Task: estimate the GLLB-SC result for ordered PbZr<sub>0.5</sub>Ti<sub>0.5</sub>O<sub>3</sub> (I4mm) (ε<sub>biax</sub> = -0.75% in the (001) plane).
Answer: theoretical smallest direct gap 4.399 eV

Task: estimate the HSE06@PBE result for Al<sub>2</sub>GaP<sub>2</sub>As (P3m1).
Answer: theoretical smallest direct gap 2.291 eV

Q: What does GFN1-xTB (tight binding) give for SiGe (R-3m) (+0.5% uniaxial strain along [0001]) (remark: doubtful: the gap is so narrow that the bands may be crossed or inverted)?
A: The theoretical smallest direct gap is 0.863 eV.

Q: What does GGA-PBEsol give for AlInCdO<sub>4</sub> (R3m) (ε<sub>biax</sub> = +1.6% in the (11-20) plane)?
A: The theoretical smallest direct gap is 0.953 eV.

Task: estimate the GGA-PBE result for ordered CuIn<sub>0.5</sub>Ga<sub>0.5</sub>O<sub>2</sub> (P-6m2) (+0.75% strain applied along the [0001] axis).
Answer: theoretical smallest direct gap 0.753 eV

Task: estimate the r²SCAN result for ordered Ca<sub>0.5</sub>Sr<sub>0.5</sub>HfO<sub>3</sub> (Pmm2) (in the unit cell of CaSrTi<sub>2</sub>O<sub>6</sub>).
Answer: theoretical smallest direct gap 4.930 eV

Q: What does HSE06@PBE give for CdPbS<sub>2</sub> (P3m1)?
A: The theoretical smallest direct gap is 2.506 eV.

Q: What does rev-vdW-DF2 give for GeBi<sub>2</sub>Sb<sub>2</sub>Te<sub>7</sub> (P-3m1) (ε<sub>biax</sub> = -0.5% in the (0001) plane)?
A: The theoretical smallest direct gap is 0.270 eV.